Calculations on Ta2NbMo3C3 (P3m1) with DFT-PBEsol yield a lowest zone-center optical phonon frequency (negative if imaginary) of 64.38 1/cm, a phonon resistivity ρ$_{ph}$ perpendicular to c at T = 300 K of 13.30 μΩ-cm, a c-axis electron-phonon resistivity at 300 K of 11.71 μΩ-cm, an EPC constant λ of 0.319 and an electron mean free path λ (300 K) of 9.603 nm.
Calculations on Cd3HgS2Te2 (R3m) with PET-OMAD-S (machine-learned potential) yield a lowest zone-center optical phonon frequency (negative if imaginary) of 16.55 1/cm.
With DFT-PBEsol, we obtain for Ga$_{2}$SeTe$_{2}$ (Imm2) (under 4 GPa pressure) a lowest zone-center optical phonon frequency (negative if imaginary) of 46.55 1/cm, an average lattice thermal conductivity at 300 K of 3.203 W/(m·K) and a Tr(κ$_{L}$)/3 at 300 K with zero isotopic mass variance of 3.255 W/(m·K).
With DFT-r2SCAN, we obtain for Al$_{3}$CuRu$_{2}$ (Cmmm) (under 7.5 GPa pressure) a lowest zone-center optical phonon frequency (negative if imaginary) of 149.8 1/cm.
With DFT-PBEsol, we obtain for LaZn3Ga (I4mm) a lowest zone-center optical phonon frequency (negative if imaginary) of 67.50 1/cm, a phonon resistivity ρ$_{ph}$ perpendicular to c at T = 300 K of 17.21 μΩ-cm, a c-axis electron-phonon resistivity at 300 K of 17.32 μΩ-cm, an EPC constant λ of 0.386 and an electron mean free path λ (300 K) of 8.562 nm.
With PET-OMat-S+D3(BJ) (machine-learned potential), we obtain for AsO$_{6}$SbSc$_{2}$ (R3m) (-0.8% equibiaxial strain in (10-10)) a lowest zone-center optical phonon frequency (negative if imaginary) of 24.20 1/cm.
Calculations on NbRuNiAl (I-4m2) (at 4 GPa) with DFT-PBEsol yield a lowest zone-center optical phonon frequency (negative if imaginary) of 162.6 1/cm.
Calculations on CuLa$_{2}$Pt (Amm2) with DFT-r2SCAN yield a lowest zone-center optical phonon frequency (negative if imaginary) of 69.64 1/cm.